Simulation summary

Within r2SCAN on r2SCAN+rVV10 geometries, Al in place of Zr at the 180° domain wall on (100) in polar orthorhombic (Pca21) ZrO2 (with the tetragonal pattern kept and the polar layers in register, charge -1, defect at (0, 0, 0) of the non-polar parent's cell, one defect per 51 Å² of wall) (remark: not checked against measurements; the fixed cell favours places midway through a step; the wall is held partway through a step, so it depends on the defects' spacing; uncorrected for its images' field, which can attract the wall) is found to have a defect–domain-wall binding energy (positive = attractive) of 0.127 eV.
Be substituting for Ga at the 180° domain wall on (21-30) in wurtzite GaN (IDB* wall with one kink per 2.5 unit cells, moving by kink propagation, q = -1, wall area per defect 87 Å²) was studied in LDA on r2SCAN+rVV10 geometries (remark: not checked against measurements; uncorrected for its images' field, which can attract the wall), where its defect–domain-wall binding energy (positive = attractive) equals 0.135 eV and its energy difference between the two domains (absolute value) equals 0.000 eV.
Within HSE06 on r2SCAN+rVV10 geometries, Mg_Hf at the 180° domain wall on (100) in polar orthorhombic HfO2 (space group Pca2_1) (tetragonal mode preserved across the wall, polar layers in registry, charge state -2, defect at (0, 0, 0) in the nonpolar parent cell, one defect per 51 Å² of wall) (remark: not checked against measurements; the fixed cell favours places midway through a step; uncorrected for its images' field, which can attract the wall) is found to have a defect–domain-wall binding energy (positive = attractive) of 0.015 eV.
Within r2SCAN on r2SCAN+rVV10 geometries, Ce_Hf at the 180° domain wall on (100) in polar orthorhombic HfO2 (space group Pca2_1) (tetragonal sense reversed at the wall, polar layers in step, q = 0, defect at (0, 0, 0) of the non-polar parent cell, 51 Å²/defect of wall) (remark: not checked against measurements) is found to have a defect–domain-wall binding energy (positive = attractive) of 0.286 eV and an energy difference between the two domains (absolute value) of 0.003 eV.
Within HSE06 on r2SCAN+rVV10 geometries, Mg in place of Al paired with O in place of N at the 180° domain wall on (10-10) in wurtzite AlN (the zigzag inversion boundary IDB*, charge 0, defect at (0.333, 0.667, 0) and (-0.333, 0.333, 0) of the non-polar parent's cell, one defect per 185 Å² of wall) (remark: not checked against measurements) is found to have a defect–domain-wall binding energy (positive = attractive) of 0.221 eV and an energy difference between the two domains (absolute value) of 0.000 eV.